First-principles data

Compound	Symmetry	Case	Functional	Remark	Result
BeS₂Se₂Zn₃	No. 35	+1% biaxial strain in the (001) plane	PBEsol	-	E(ε) − E(0) 1.180 meV per atom; average of the two in-plane principal stresses (tension taken as positive) 0.969 GPa
ordered Ta₀.₅Nb₀.₅Pt	No. 12	+0.8% biaxial strain in the (001) plane	BEEF-vdW	-	volume per atom 17 Å³/atom
Sn2Ge2STe3	R3m	-	optB88-vdW	doubtful: it includes the strain energy of another functional's geometry	formation energy per atom -0.3 eV atom⁻¹
HgHfCl6	R-3	-	r²SCAN	-	volume per atom 26 Å³/atom
InPdPt	No. 12	-	HSE06	-	Debye temperature (elastic) 256.3 K
CaS2	I4/mcm	-	LDA	-	c13 31.09 GPa; c33 115.3 GPa; c44 40.04 GPa; Poisson's ratio (Voigt–Reuss–Hill average) 0.244; polycrystalline longitudinal sound velocity 6.538 km s⁻¹; isotropic aggregate VS 3.803 km s⁻¹
Na2InYI6	R3	-	LDA	doubtful: it includes the strain energy of another functional's geometry	formation energy per atom -1.4 eV atom⁻¹
H₅IrSr₂	No. 107	+1.2% uniaxial strain along [001]	HSE06	without LO-TO splitting	ω_max(Γ) 2001 cm^-1
Pt2RhAl	P4/mmm	-	r²SCAN	without LO-TO splitting	ω_max(Γ) 239 cm^-1
PbHfO3	R3m	-2.25% biaxial strain in the (0001) plane, other dimensions held	LDA	-	E(ε) − E(0) 18.48 meV per atom; average of the two in-plane principal stresses (tension taken as positive) -10.14 GPa
In₂La₃	No. 139	-	MS0	-	volume per atom 31 Å³/atom
MoSSe	No. 8	+1.5% biaxial strain in the (100) plane	r²SCAN+D3(BJ)	-	lowest optical phonon frequency at Γ (imaginary shown as negative) 120.5 cm^-1
AlBNP	No. 25	-2.4% uniaxial strain along [001]	OFR2	-	density of electronic states g(E) within roughly 0.2 eV on either side of the Fermi level 0.155 states/eV per atom; Fermi velocity averaged over the Fermi surface 8.826 10⁵ m/s; E(ε) − E(0) 4.138 meV per atom; uniaxial tensile stress (negative in compression) -4.353 GPa
CoMg₄	No. 87	-	HSE12s	-	calculated band gap 0.0 eV
Ag₂Al₂Cu₃	No. 12	-2% uniaxial strain along [001]	optB88-vdW	-	density of electronic states g(E) within roughly 0.2 eV on either side of the Fermi level 0.262 states/eV per atom
Cu₅NiPt₂	No. 139	-	EAM (force field)	-	lowest optical phonon frequency at Γ (imaginary shown as negative) 64.71 cm^-1
PtPdSe4	P21/c	+3% biaxial strain in the (001) plane	rVV10	-	E(ε) − E(0) 14.21 meV per atom; average of the two in-plane principal stresses (tension taken as positive) 2.998 GPa
K₃Na₂RbSb₂	No. 156	-	r²SCAN	-	formation energy per atom -0.6 eV atom⁻¹
Zr4B2SbS	P-6m2	-	PBEsol	doubtful	phonon-limited in-plane resistivity ρab at 300 K 23.96 μΩ·cm; phonon-induced electrical resistivity in the c direction at 300 K 73.73 μΩ·cm; electronic MFP λe (T = 300 K) 7.468 nm
HgNa₂S₄Si	No. 121	-	PBEsol	-	volume per atom 24 Å³/atom
Cl₂La₂O₃Pb₂S	No. 6	-	r²SCAN+rVV10	doubtful: the cell and its end members may not have kept one structure	ΔE_mix vs. P21/m LaPbO₂Cl and P21/m LaPbS₂Cl 79.93 meV per atom
HfHgS₂	No. 156	-	TASK	-	hole conductivity effective mass (directional harmonic mean) 0.862 mₑ
AlMn₂	No. 140	-	r²SCAN	not the ground state; doubtful	density of electronic states g(E) within roughly 0.2 eV on either side of the Fermi level 1.088 states/eV per atom
Al₂As₃Ga	No. 20	-	r²SCAN	-	hole conductivity effective mass (directional harmonic mean) 0.222 mₑ; isotropic shear modulus μ (Hill approximation) 45.92 GPa; Young's modulus (Voigt–Reuss–Hill average) 114.5 GPa; Poisson's ratio (Voigt–Reuss–Hill average) 0.246; Vickers hardness predicted by an empirical model 6.934 GPa
SnGe6Si	I-4	+3% biaxial strain in the (001) plane	HSE06	-	calculated band gap 0.2 eV
CY₃	No. 167	-	r²SCAN	-	volume per atom 25 Å³/atom
SrAg2Se2	I4/mmm	-	PBEsol	doubtful	static dielectric constant ε0 30
Ca₂PbSe₃SrTe	No. 6	-	r²SCAN	doubtful	me* 0.32 mₑ
InAuNiSn	P3m1	-	r²SCAN	-	density of electronic states g(E) within roughly 0.2 eV on either side of the Fermi level 0.482 states/eV per atom; Fermi velocity averaged over the Fermi surface 7.926 10⁵ m/s; free-carrier plasma energy averaged over all directions 7.003 eV; intraband plasma frequency ωp (E ∥ ab) 7.798 eV; c-axis Drude plasma frequency 5.053 eV; direction-averaged ρλ 9.347 10⁻¹⁶ Ω m²
SeTe₅Zn₆	No. 8	-	GLLB-SC	-	me* 0.11 mₑ
Ga₂NbNi₈Ti	No. 2	-	PBEsol	-	formation energy per atom -0.4 eV atom⁻¹
Sb₄Se₃	No. 166	+2% uniaxial strain along [1-100]	rev-vdW-DF2	-	lowest optical phonon frequency at Γ (imaginary shown as negative) 31.48 cm^-1